A15 Mo3Re
functional: DFT (r2SCAN)
magnetic moment: 0.00 Bohr magnetons per atom

Ca3SiO4Br2 (space group P-1)
functional: r2SCAN+rVV10
magnetic moment: 0.00 Bohr magnetons per atom

γ-stannous fluoride (space group P41212)
functional: r2SCAN+rVV10
magnetic moment: 0.00 Bohr magnetons per atom

ordered K0.5Na1.5MgSiS4 (space group P222)
functional: r2SCAN+rVV10
magnetic moment: 0.00 Bohr magnetons per atom

Li2HoYMg2W2N8 (space group P1)
functional: DFT (r2SCAN)
remark: 4f moments left out
magnetic moment: 0.00 Bohr magnetons per atom

As2TeO8 (space group Cc)
functional: r2SCAN+rVV10
magnetic moment: 0.00 Bohr magnetons per atom

Tl3CuO2 (space group P21/c)
functional: r2SCAN+U
magnetic moment: 0.00 Bohr magnetons per atom

KPbLaSn2Te5 (space group R3m)
functional: HSE06+D3
magnetic moment: 0.00 Bohr magnetons per atom

LiV3B8 (space group P6/mmm)
functional: DFT (r2SCAN)
magnetic moment: 0.00 Bohr magnetons per atom

LiMn2B7 (space group Pm)
functional: DFT (r2SCAN)
magnetic moment: 0.00 Bohr magnetons per atom

Lu5Sn3O (space group I4/mcm)
functional: r2SCAN+rVV10
remark: the magnetic order is undecided
magnetic moment: 0.13 Bohr magnetons per atom

Na6Mg3CrSi2O12 (space group P1)
functional: r2SCAN+U
remark: the magnetic order is undecided
magnetic moment: 0.08 Bohr magnetons per atom